DFT results

Compound, Space group, Functional, Result
Sr2AgZn, Fm-3m, DFT (r2SCAN), real relative permittivity (n² − k²) at 633 nm -3.3; absorptive part ε2 of the complex permittivity for 633 nm light 4.6
LaAsSe, Cmce, r2SCAN+rVV10, real relative permittivity (n² − k²) at 633 nm 8.4; absorptive part ε2 of the complex permittivity for 633 nm light 5.7
cerium protactinium oxide CePa2O7, R-3m, DFT (r2SCAN), Pa–O nearest-neighbor distance 2.09 angstrom; Ce–O nearest-neighbor distance 2.31 angstrom
zinc indium fluoride Zn2InF8, P-1, hybrid DFT (HSE06), highest F on-site moment magnitude within atom-centered spheres 0.18 Bohr magnetons; highest Zn on-site moment magnitude within atom-centered spheres 0.15 Bohr magnetons
rubidium hexafluoroscandate, Fm-3m, DFT (r2SCAN), ∂Eg/∂p 136 meV/GPa; calculated V(dE_g/dV) -4.97 eV; calculated change in the smallest direct energy gap per unit volumetric strain -4.97 eV; B 36.5 GPa
LaMgRh2Ga2, P-3m1, DFT (r2SCAN), imaginary part of the dielectric constant due to interband transitions at 3 eV 9.4; imaginary part of the dielectric constant due to interband transitions at 5 eV 6.6
calcium aluminum germanide Ca2Al3Ge, R-3m, DFT (r2SCAN), plasma frequency 4.87 eV; root mean square (RMS) electron velocity on the Fermi surface 6.85 ×10⁵ m/s; ρ·λ 15.2 ×10⁻¹⁶ Ω m²; plasma frequency along the direction where it is lowest 4.65 eV; highest plasma frequency ωp in any direction 4.97 eV; resistivity scaling figure of merit ρλ for the best axis 14.8 ×10⁻¹⁶ Ω m²
La4CN, P2/m, r2SCAN+rVV10, worst-axis resistivity scaling figure of merit ρ0 × λ 30.1 ×10⁻¹⁶ Ω m²; degree of transport spin polarisation 0.0 %
barium rhodium zinc germanide BaRhZn2Ge, P4/mmm, DFT (r2SCAN), density of electronic states at εF 0.60 per eV per atom
Ag4MnTe4, I-42m, hybrid DFT (HSE06), calculated band gap 0.00 eV
Y-Zr-Ga compound YZr2Ga, Cmcm, DFT (r2SCAN), Fermi-level DOS projected onto Y 4d orbitals (per eV per Y atom) 0.70; Fermi-level DOS projected onto Zr 4d orbitals (per eV per Zr atom) 1.03; Fermi-level DOS projected onto Ga 4s orbitals (per eV per Ga atom) 0.029; Fermi-level DOS projected onto Ga 4p orbitals (per eV per Ga atom) 0.66
Sr-Mg-Ag compound Sr2Mg15Ag2, R-3m, DFT (r2SCAN), CIE L* 91; redness (a*) 0.00; color parameter b* 0.00; C* 0.00